Compound	Space group	Case	Functional	Remark	Result
diamond (carbon)	-	substitutional manganese dopant, in its lowest form at each charge	HSE06	-	elastic dipole P at charge +1, Fermi level at the valence band maximum, with Pij = P δij (positive for expansion of the host) 26.1 eV
diamond cubic Si	Fd-3m	Ta_Si defect, most favourable atomic arrangement for each defect charge	HSE06	-	elastic dipole P at charge -1, Fermi level at the valence band maximum, with Pij = P δij (positive for expansion of the host) 6.0 eV
NiSi2	Fm-3m	vacancy of Si	PBEsol	not checked against measurements	one third of the trace of the isotropic elastic dipole tensor, Tr(P)/3 (positive if the defect expands the lattice) -8.4 eV
MgO	Fm-3m	Co on Mg's site, in its lowest form at each charge	DD-r2SCAN	the supercell may bias an open shell's anisotropy; not checked against measurements	isotropic elastic dipole in charge state 0 (positive for lattice expansion) 1.0 eV
rock-salt TiN	-	W_Ti defect	PBEsol	not checked against measurements	one third of the trace of the isotropic elastic dipole tensor, Tr(P)/3 (positive if the defect expands the lattice) 2.2 eV
zinc-blende Si0.5Ge0.5	-	Cu_i defect, ordered alloy, ground-state structure in each charge state	HSE06	not checked against measurements	elastic dipole P at charge +1, Fermi level at the valence band maximum, with Pij = P δij (positive for expansion of the host) 4.2 eV
L12 ScAl3	Pm-3m	Sb_Sc defect	RPBE	not checked against measurements	one third of the trace of the isotropic elastic dipole tensor, Tr(P)/3 (positive if the defect expands the lattice) 6.0 eV
Cu	Fm-3m	Li on Cu's site	RPBE	the same calculation in PBEsol missed its lab check	one third of the trace of the isotropic elastic dipole tensor, Tr(P)/3 (positive if the defect expands the lattice) 0.5 eV
Rh	Fm-3m	Ni on Rh's site	r2SCAN	the same calculation in PBEsol missed its lab check	one third of the trace of the isotropic elastic dipole tensor, Tr(P)/3 (positive if the defect expands the lattice) -4.1 eV
B2 AlNi	-	Re_Ni defect	RPBE	not checked against measurements	one third of the trace of the isotropic elastic dipole tensor, Tr(P)/3 (positive if the defect expands the lattice) 5.6 eV
alpha-Ge	-	In_Ge defect, most favourable atomic arrangement for each defect charge	HSE06	-	elastic dipole P at charge -1, Fermi level at the valence band maximum, with Pij = P δij (positive for expansion of the host) 5.2 eV
fluorite-type CoSi2	Fm-3m	Rh on Co's site	r2SCAN	not checked against measurements	one third of the trace of the isotropic elastic dipole tensor, Tr(P)/3 (positive if the defect expands the lattice) 8.5 eV